With r2SCAN, we obtain for ordered Cs0.5Na0.5RuO4 [C2/m, no. 12] a valence-band hole effective mass at an angle of 10° to the reciprocal axis a* of 21 m₀, a hole mass along the b-axis of 22 m₀ and a valence-band hole effective mass at an angle of 10° to c of 49 m₀.
Calculations on the 99Ru Mössbauer spectrum of Sc2CoRu5B2 [P4/mbm, no. 127] with r2SCAN yield a mean isomer shift δ with respect to metallic ruthenium of -0.15 mm/s.